Simulation summary

Q: What does HSE06 give for interstitial Ti in 4H-SiC (P63mc) (4H polytype, charge +1, spin 3/2, about C3v symmetry, nucleus: C with 4 Si at 1.79 to 1.89 Å, 4.0 Å from the atom with the most spin, mean of 3 alike)?
A: The smallest-magnitude principal component of the carbon-13 HFC tensor is 3.22 MHz, the principal ¹³C hyperfine coupling constant of intermediate magnitude is 3.33 MHz, the largest-magnitude principal value of the ¹³C hyperfine tensor is 4.94 MHz and the core contribution to A_iso(¹³C) is -0.26 MHz.

Q: What does HSE06 give for chlorine at a substitutional site (Cl_C) in cubic diamond (C) (charge -1, spin 1, about C2v symmetry, nucleus: C with 3 C at 1.48 to 1.49 Å and 1 Cl at 2.08 Å, with the most spin, mean of 2 alike)?
A: The smallest-magnitude principal component of the carbon-13 HFC tensor is 57.2 MHz, the principal ¹³C hyperfine coupling constant of intermediate magnitude is 57.7 MHz, the largest-magnitude principal value of the ¹³C hyperfine tensor is 156 MHz and the core contribution to A_iso(¹³C) is -39.1 MHz.